We ran r2SCAN on AgAsF4 (space group P4/mmm) and found that its theoretical density is 5.473 g/cm^3, its mean nearest-neighbour distance is 2.251 angstrom, its cell parameter a is 3.653 angstrom, its unit cell dimension c is 5.884 angstrom and its ⟨dNN⟩ (As site, 8-fold coordination) is 2.200 angstrom. We ran r2SCAN+D3(BJ) on Tl4O4Cl2IBr (space group Fmm2) and found that its formation energy from the elements is -0.81 eV atom⁻¹. We ran HSE06 on VPtGa2 (space group P4/mmm) and found that its D(E) averaged from about 0.2 eV below to about 0.2 eV above EF is 0.453 states/eV per atom, its average band velocity magnitude at EF is 5.293 10⁵ m/s, its VRH shear modulus G is 59.93 GPa, its E_Hill is 161.9 GPa, its stiffness matrix element C11 is 349.2 GPa and its stiffness matrix element C12 is 54.62 GPa. When Cu2MoBr6 (space group R-3) is calculated with PBEsol+SOC, the D(E) averaged from about 0.2 eV below to about 0.2 eV above EF is 0.495 states/eV per atom, the maximum spin magnetic moment on a single atom is 1.794 μ_B and the maximum absolute local orbital moment is 0.061 μ_B.